1. the reaction cyclo[CH2CH2CHCHCH]* → CpH* + H* on Ru(10-11): rev-vdW-DF2 (remark: this method missed its lab check) energy barrier for the surface reaction from the adsorbed initial state 0.12 eV
2. SiO_ads → O_ads + Si_ads on the (110) surface of molybdenum: rev-vdW-DF2 (remark: this method missed its lab check) energy barrier for the surface reaction from the adsorbed initial state 0.08 eV, saddle-point energy with respect to the gaseous reactant -3.26 eV